Simulation summary

| compound | symmetry | functional | elastic shear modulus [GPa] | tensile modulus [GPa] |
|---|---|---|---|---|
| triclinic La23EuCu23ZnBi32 | P1, No. 1 | r2SCAN+rVV10 | 47 | 114 |